First-principles data

formula	symmetry	case	method	result
WPtSi	Cmcm	-	DFT (PBEsol)	density of electronic states g(E) within roughly 0.2 eV on either side of the Fermi level 0.607 states/eV per atom
InNbCSn	P3m1, no. 156	at p = 0.5 GPa	vdW-DF-cx	density of electronic states g(E) within roughly 0.2 eV on either side of the Fermi level 0.475 states/eV per atom; average electron speed at the Fermi level 3.619 10⁵ m/s